{"compound": "AlN in the flat-layer P6_3/mmc-type hexagonal structure (planarity imposed), with Mg on 8.33% and Si on 8.33% of cation sites", "system": "εxx = εyy = +3% referred to the wurtzite phase's (0001) plane, one SQS realization, Al40Mg4Si4N48", "method": "r2SCAN meta-GGA", "remark": "not checked against measurements", "energy relative to the wurtzite film [meV per formula unit]": 218.3}
{"compound": "layered hexagonal Al0.67Sc0.33N doped with 16.7 cat% Y, held flat", "system": "εxx = εyy = +3% referred to the wurtzite phase's (0001) plane, one SQS realization, Al24Sc16Y8N48", "method": "DFT-LDA", "remark": "not checked against measurements", "energy relative to the wurtzite film [meV per formula unit]": 33.2}
{"compound": "layered hexagonal (held flat) AlN with Zn on 8.33% of the cation sites and Hf on 8.33% of the cation sites", "system": "clamped to the wurtzite phase's (0001) plane at +2% biaxial strain, one quasi-random Al40Zn4Hf4N48 cell", "method": "r2SCAN+rVV10", "remark": "not checked against measurements", "energy relative to the wurtzite film [meV per formula unit]": 228.0}
{"compound": "layered hexagonal (held flat) AlN with Ca on 16.7% of the cation sites and Ti on 16.7% of the cation sites", "system": "clamped to the wurtzite phase's (0001) plane at -3% biaxial strain, one quasi-random Al32Ca8Ti8N48 cell", "method": "GGA-PBEsol", "remark": "not checked against measurements", "energy relative to the wurtzite film [meV per formula unit]": 511.5}
{"compound": "h-BN-like Al0.75Sc0.25N with 6.25% Zr and 2.08% compensating vacancies on the cation sublattice, constrained to be planar", "system": "εxx = εyy = +3% referred to the wurtzite phase's (0001) plane, one SQS realization, Al32Sc12Zr3N48", "method": "r2SCAN meta-GGA", "remark": "not checked against measurements", "energy relative to the wurtzite film [meV per formula unit]": 70.0}